| formula | symmetry | case | functional | remark | result |
|---|---|---|---|---|---|
| AlB3N4 | R3m | (11-20) surface, 4.0 Å film | HSE | - | theoretical smallest direct gap 2.165 eV |
| (010) orthorhombic Mo$_{2}$W$_{3}$V$_{3}$ surface | Immm, no. 71 | 8.7 Å thick layer | GGA-PBEsol | - | work function 4.78 eV |
| InCuS$_{2}$ | - | (010)-oriented slab, around 8 Å in thickness, indices relative to the ordered structure's axes, outermost S exchanged for Te | MGGAC | - | EA 4.07 eV |
| monoclinic SnAg$_{3}$Sb | P2$_{1}$/m, no. 11 | - | optB88-vdW | doubtful: it includes the strain energy of another functional's geometry | formation energy from the elements 0.17 eV/atom |